DFT results

removal of one chlorine atom from an isolated MoClBr$_{4}$ molecule to leave MoBr$_{4}$ | PBE0-D3(BJ)//ωB97X-D3(BJ) (remark: not checked against measurements) | bond dissociation energy at 0 K: 1.84 eV
the gas-phase dissociation YEtCl2 → YCl2 + C2H5 | B2GP-PLYP-D3(BJ)//ωB97X-D3(BJ) (remark: not checked against measurements) | bond dissociation energy at 0 K: 2.71 eV
gas-phase dissociation ZnMe(OH) → ZnMe + OH | CCSD(T)//ωB97X-D3(BJ) (remark: not checked against measurements) | bond dissociation energy at 0 K: 4.51 eV
the gas-phase dissociation AlBr3(PMe3) → AlBr2(PMe3) + Br | PBE0-D3(BJ)//ωB97X-D3(BJ) (remark: not checked against measurements) | bond dissociation energy at 0 K: 4.44 eV
the gas-phase dissociation GeH2(thf) → GeH2 + THF, thf: tetrahydrofuran | CCSD(T)//ωB97X-D3(BJ) (remark: not checked against measurements) | bond dissociation energy at 0 K: 0.78 eV
Ru(CO)$_{3}$(N$_{2}$)(g) dissociating to Ru(CO)$_{3}$(g) and N$_{2}$(g) | PBE0-D3(BJ)//ωB97X-D3(BJ) (remark: not checked against measurements) | bond dissociation energy at 0 K: 0.93 eV
Si(CF$_{3}$)F$_{2}$(g) dissociating to SiF$_{2}$(g) and CF$_{3}$(g) | r2SCAN-D4//ωB97X-D3(BJ) (remark: not checked against measurements) | bond dissociation energy at 0 K: 1.56 eV
gas-phase bond fission of AlCl(OH)2 yielding Al(OH)2 + Cl | CCSD(T)//ωB97X-D3(BJ) (remark: not checked against measurements) | bond dissociation energy at 0 K: 5.11 eV
TaF$_{2}$(OH)(g) dissociating to TaF$_{2}$(g) and OH(g) | ωB97M-V//ωB97X-D3(BJ) (remark: not checked against measurements; a ground state's spin is unsure) | bond dissociation energy at 0 K: 5.69 eV
gas-phase dissociation WPhF5 → WF5 + Ph | r2SCAN-D4//ωB97X-D3(BJ) (remark: not checked against measurements) | bond dissociation energy at 0 K: 2.64 eV
removal of one oxygen atom from an isolated OsO$_{2}$F molecule to leave OsOF | r2SCAN-D4//ωB97X-D3(BJ) (remark: not checked against measurements) | bond dissociation energy at 0 K: 6.79 eV
gas-phase dissociation Sn(tBu) → Sn + tBu | r2SCAN-D4//ωB97X-D3(BJ) (remark: not checked against measurements; an atom's spin-orbit lowering may be too small) | bond dissociation energy at 0 K: 1.56 eV
the gas-phase dissociation n-C3F7OCH3 → C2F5 + CH3OCF2, parent molecule: heptafluoropropyl methyl ether | B2GP-PLYP-D3(BJ)//ωB97X-D3(BJ) (remark: not checked against measurements) | bond dissociation energy at 0 K: 3.79 eV
gas-phase dissociation SeEtF → SeEt + F | r2SCAN-D4//ωB97X-D3(BJ) (remark: not checked against measurements) | bond dissociation energy at 0 K: 3.47 eV
gas-phase dissociation WOF4(NHMe2) → WOF3(NHMe2) + F | ωB97M-V//ωB97X-D3(BJ) (remark: not checked against measurements) | bond dissociation energy at 0 K: 4.88 eV
removal of one oxygen atom from an isolated RuO$_{2}$Cl$_{2}$ molecule to leave RuOCl$_{2}$ | r2SCAN-D4//ωB97X-D3(BJ) (remark: not checked against measurements; a ground state's spin is unsure) | bond dissociation energy at 0 K: 4.24 eV
gas-phase dissociation TMDSO → (CH3)2SiHOSiH(CH2)CH3 + H, parent molecule: 1,1,3,3-tetramethyldisiloxane | ωB97M-V//ωB97X-D3(BJ) (remark: not checked against measurements) | bond dissociation energy at 0 K: 4.32 eV
removal of one chlorine atom from an isolated TaCl$_{4}$I molecule to leave TaCl$_{3}$I | ωB97M-V//ωB97X-D3(BJ) (remark: not checked against measurements) | bond dissociation energy at 0 K: 3.46 eV
gas-phase dissociation SiMe(NCO) → SiMe + NCO | B2GP-PLYP-D3(BJ)//ωB97X-D3(BJ) (remark: not checked against measurements) | bond dissociation energy at 0 K: 4.91 eV
gas-phase dissociation AlCl(NHMe) → Al(NHMe) + Cl | CCSD(T)//ωB97X-D3(BJ) (remark: not checked against measurements) | bond dissociation energy at 0 K: 3.31 eV
the gas-phase dissociation CoOBr → CoO + Br | CCSD(T)//ωB97X-D3(BJ) (remark: not checked against measurements) | bond dissociation energy at 0 K: 3.44 eV
removal of one bromine atom from an isolated CBr$_{2}$ molecule to leave CBr | CCSD(T)//ωB97X-D3(BJ) (remark: not checked against measurements) | bond dissociation energy at 0 K: 2.64 eV
the gas-phase dissociation POBr → PO + Br | B2GP-PLYP-D3(BJ)//ωB97X-D3(BJ) (remark: not checked against measurements) | bond dissociation energy at 0 K: 3.01 eV
removal of one iodine atom from an isolated InFI molecule to leave InF | ωB97M-V//ωB97X-D3(BJ) (remark: not checked against measurements) | bond dissociation energy at 0 K: 0.66 eV